TiC (space group Fm-3m), N migration by the interstitial mechanism, at rest N takes a site of C and pushes that atom out, under 1 bar each of NH3 and H2, as if the solution stayed dilute and no compound formed; RPBE + harmonic transition-state theory on rescaled r2SCAN geometries and vibrations (remark: not checked against measurements; the lowest interstitial has a host atom off its site, which may take a high barrier to reach; in the undisturbed crystal it would dissolve less, bind to vacancies much more strongly and perhaps move faster); log₁₀[Φ/(atoms m⁻¹ s⁻¹)] at 100 °C: -41.3; log₁₀[Φ/(atoms m⁻¹ s⁻¹)] at 400 °C: -12.3; log₁₀[Φ/(atoms m⁻¹ s⁻¹)] at 800 °C: 1.3
zinc oxide (ZnO), Cu_Zn-V_O pair, charge 0, spin 1/2, about Cs symmetry, nucleus: Cu with 3 O at 1.91 to 1.95 Å, part of the defect and with the most spin; DD-PBE0 on HSE06 geometries (remark: this charge is never the stable one); integrated spin magnetization in the atom's Voronoi volume: 0.761 electrons
Pca2_1 ZrO2 (011) slab in vacuum (8 cation layers), polar axis c, with 3 × (O replaced by NH) on each face per 38 Å² cell; r2SCAN+rVV10 (remark: not checked against measurements); cation interlayer relaxation Δd_7,8 vs. bulk (counted from the P+ surface): -13.6 %
carbon at an interstitial site near the interface of nitrided SiO2 with the polar basal faces of 4H-SiC, 5.9 Å into the 4H-SiC from interface 1, the Si face, (0001), of 4H-SiC against nitrided SiO2, bonded to 1 C + 2 Si at charge +2, bonded to 1 C + 3 Si at charge -2; HSE06 (remark: one site in one model; its rebonding leaves an atom further out short of a bond; this method missed its lab check); vertical -1 → -2 trap level referenced to the VBM of 4H-SiC: 3.07 eV; E(q = -2, geometry of q = -1) − E(q = -2, relaxed geometry): 0.50 eV; vertical -2 → -1 trap level referenced to the VBM of 4H-SiC: 2.06 eV; E(q = -1, geometry of q = -2) − E(q = -1, relaxed geometry): 0.51 eV; configuration coordinate displacement ΔQ for the -1/-2 transition: 1.3 amu^½ Å
AlClI adsorbed on Al/Cu-terminated η2-CuAl(001) (axes b < c < a); RPBE//rev-vdW-DF2 (remark: the same calculation in rev-vdW-DF2 missed its lab check); formation energy referenced to solid Al and gas-phase HCl, HI and H2: -2.56 eV
interstitial C atom at the NiAl(110) / N-terminated wz-AlN(000-1) coincidence heterointerface, most stable interstitial site that displaces no host atom, one solute atom per 0.93 nm², matched at 8:11 surface cells, rotated by 12.4°, AlN strained by 3.7% and -2.7%; r2SCAN (remark: not checked against measurements; an idealized interface, with no sites tried inside the AlN); ΔE for moving the solute from an interstitial site in bulk NiAl to the segregation site (negative = downhill): -1.88 eV
niobium nitride (NbN) (space group No. 187), chlorine trapped by the niobium vacancy, Cl next to 6 N and 8 Nb, including the vacancy's formation, Cl taken from HCl with release of H2, removed Nb referred to the pure element; RPBE on rescaled r2SCAN geometries (remark: not checked against measurements); heat of solution without zero-point correction: 7.49 eV; solution energy with zero-point vibrational energy (ZPVE) evaluated at the r2SCAN level: 7.49 eV
single Ni adatom on Si(100)-(2×1), with one OH and one H on each dimer, and every OH on the same side of the row; transition-state theory on PBEsol with r2SCAN+rVV10's prefactor (remark: the same calculation in r2SCAN+rVV10 missed its lab check on barriers; it lies within the top layers, so is no ordinary adatom; the saddle lies beneath the surface); site-to-site jump frequency per path along the easiest direction at 25 °C: 0.082 s⁻¹; site-to-site jump frequency per path along the easiest direction at 100 °C: 47 s⁻¹; site-to-site jump frequency per path along the easiest direction at 250 °C: 65000 s⁻¹; site-to-site jump frequency per path along the easiest direction at 400 °C: 3.6e+06 s⁻¹
non-crystalline In–Ga–Zn oxide with [In]:[Ga]:[Zn] = 1:1:4, Zn atom (neighbours O at 1.91, 1.98, 2.07, 2.07 and 2.19 Å; nearest metal Zn at 2.83 Å), defect-free, quenched sample 6; HSE06 ΔSCF on r2SCAN geometries (remark: not checked against measurements; a learned potential made the glass); Zn 2p core-level shift (CLS) from the mean Zn binding energy in the pristine film: -0.58 eV
bare Ir(111) substrate, ordered monolayer of the phosphonic acid C2H7O3P (R-PO(OH)2 → RPO3H* + ½ H2, R = ethyl), 5.24 molecules per nm², 1 per cell; optB88-vdW on rev-vdW-DF2 geometries (remark: this kind of calculation missed its lab check; such changes were mostly too negative; noisy by about 0.05 eV); work function change upon coating: -2.76 eV
bare Cu(100), ordered monolayer of the phosphonic acid C6H6F9O3P (R-PO(OH)2 → RPO3H* + ½ H2, R = 1H,1H,2H,2H-perfluorohexyl), 2.25 molecules per nm², 1 per cell; BEEF-vdW on rev-vdW-DF2 geometries (remark: not checked against measurements); per-molecule reaction energy ΔEr (from the uncoated surface and gaseous reactant, ΔEr < 0 favorable): -1.48 eV; work function Φ of the uncoated substrate: 4.73 eV
substitutional Pd on the Zr site in amorphous Ru50Zr50, mean over sites; RPBE on r2SCAN geometries (remark: not checked against measurements; a learned potential made the glass; some hops end in hardly any well; only 1 site gave a value; sites were chosen for an easy hop of the host's atom); Em (hop into adjacent Zr vacancy): 0.38 eV
aqueous [RuO2(C3H3O4)(OH)(H2O)], trigonal bipyramidal, triplet, ligand bound by 1 carboxyl O, protonated at carboxyl O; ligand, in any protonation state: malonate; B3LYP-D4/C-PCM with 12 explicit outer waters; Ru–O(ligand carboxyl) bond distance (mean): 2.023 Å; average Ru–O(oxo) bond length: 1.716 Å; d_avg(Ru–OH): 1.837 Å; mean Ru–O(aqua) distance: 2.075 Å; number of solute–H···OH₂ hydrogen bonds to the outer waters: 3; number of solute–outer water hydrogen bonds with the solute as acceptor: 4
isolated Os atom adsorbed on the basal plane of single-layer 1T-PtSe2; rev-vdW-DF2 (remark: the same calculation in r2SCAN+rVV10 missed its lab check on barriers; the adatom is metastable, as it's lower once it enters or rearranges the surface; it may sink or react before it hops; assumes that the spin changes freely along the path; functionals disagree on its spin); adatom migration barrier for hopping in the most favourable direction: 1.254 eV
monoclinic hafnium oxide (space group No. 14), C_O-Sc_Hf pair, charge +2, spin 1/2, on the O site with 3 Hf at a mean 2.08 Å, about C1 symmetry, nucleus: Sc with 6 O at 2.04 to 2.24 Å and 1 C at 2.65 Å, part of the defect, 2.65 Å from the atom with the most spin; PBEsol on HSE06 geometries (remark: transition-metal guests' couplings missed their lab check); a_iso(⁴⁵Sc): -3.13 MHz; (A∥ − a_iso)/2 for the ⁴⁵Sc nucleus: -0.75 MHz
Si0.5Ge0.5(100) surface with OH bound to the Si atom and H to the Ge atom of each dimer, on alternating sides of the row, surface O atom (bonded to H, and to Al of the adsorbate; accepting an H bond from O; 0.6 Å above the adsorbate-free surface's top heavy atom) beside reacted AlMe3 (split into C2H7AlO (with OH from the slab, with no bond to the surface) and CH3 (on Si)), coverage 0.82 per nm²; r2SCAN+rVV10 (remark: one random arrangement of the alloy; other products may be lower); bond length d(O-H): 0.96 Å; O–Al bond length to the adsorbate: 1.74 Å; acceptor···H separation in the H bond accepted from O–H: 1.62 Å
SiICH3* → CH3* + SiI* on TiSi2(021) (C49, Si-term., a < c < b); RPBE//rev-vdW-DF2 (remark: not checked against measurements); reaction energy E_rxn, non-interacting separate adsorbates: -0.36 eV
PbZrO3 (space group Pbam), interstitial Co; r2SCAN; QTAIM charge of the Co atom with the defect in the +5 charge state: 1.36 e; QTAIM charge of the Co atom with the defect in the +3 charge state: 1.29 e; QTAIM charge of the Co atom with the defect in the +2 charge state: 1.00 e; QTAIM charge of the Co atom with the defect in the +1 charge state: 0.69 e; QTAIM charge of the Co atom with the defect in the 0 charge state: 0.42 e; QTAIM charge of the Co atom with the defect in the -1 charge state: 0.08 e
(0001)-oriented β-Si3N4 with 6.0 NH2 and 6.0 NH surface species per nm², band of the antisymmetric Si-N stretch of N bonded to Hf and two Si (one mode per cell) at the reacting site after the step N-HfCl(NH2)2* + NH3 → N-Hf(NH2)3* + HCl (earlier: HfCl4 binds at N-H and loses Cl as HCl, then NH3 replaces the grafted group's Cl with NH2, releasing HCl (twice)), 1.5 nm² cell; rev-vdW-DF2 (remark: not checked against measurements; the product may have lower forms); infrared band strength per cell for out-of-plane polarisation: 64 km/mol
Cl loss from AlCl3* to give AlCl2* and Cl* on the Al-terminated (100) facet of RuAl already carrying 13.0 F adatoms per nm², 1.07 nm² cell; optB88-vdW//rev-vdW-DF2 (remark: the same calculation in rev-vdW-DF2 missed its lab check on clean surfaces' barriers; the surface itself rearranges; the layer rearranges into a higher form than its reference, and a lower one may exist; the barrier may be too high, as the path starts above the reactants' lowest state; the saddle has no imaginary mode on a rigid slab); ETS − EIS, with the adsorbed reactant as initial state: 0.38 eV
sinoite (disilicon dinitride oxide), Al_Si-Al_Si pair, charge -1, spin 1/2, about C1 symmetry, nucleus: N with 1 Si at 1.73 Å and 2 Al at 1.87 to 1.88 Å, with the most spin; PBEsol on HSE06 geometries; isotropic hyperfine parameter A_iso of ¹⁴N: 13.9 MHz; dipolar hyperfine coupling T of ¹⁴N (A∥ = A_iso + 2T): 28.9 MHz; ¹⁴N nuclear quadrupole coupling constant: 3.99 MHz; integrated spin magnetization in the atom's Voronoi volume: 0.637 electrons
clean hexagonal La2O3(0001), surface O atom (bonded to 3 La, and to Si of the adsorbate; 0.5 Å above the adsorbate-free surface's top heavy atom) beside reacted SiH2Cl2 (split into ClH2Si (on La and O) and Cl (on La)), coverage 0.83 per nm²; r2SCAN ΔSCF on r2SCAN+rVV10 geometries (remark: its lab check passed, but had no case like this; the substrate's O line converged slowly; other products may be lower); ΔBE_initial(O 1s) vs. substrate peak: 1.43 eV
H⁺ fragment ion production via e⁻ + BH2(NiPr2) → BH(NiPr2) + H⁺ + 2e⁻ in the gas phase; CCSD(T)//ωB97X-D3(BJ) (remark: not checked against measurements); minimum energy thermochemically required for the reaction at 0 K: 18.10 eV
α-cristobalite SiO2 (101) with silanol number αOH = 4.9 nm⁻² (single silanols), O atom (in ClHOSb; bonded to H and Sb; accepting an H bond from O, donating an H bond to O) of the adsorbed product of the step O-SbCl2* + H2O → O-SbCl(OH)* + HCl (earlier: SbCl3 binds at O-H and loses Cl as HCl), coverage 0.61 per nm²; r2SCAN ΔSCF on r2SCAN+rVV10 geometries (remark: its lab check passed, but had no case like this; the product may have lower forms); ΔBE_initial(O 1s) vs. substrate peak: 0.21 eV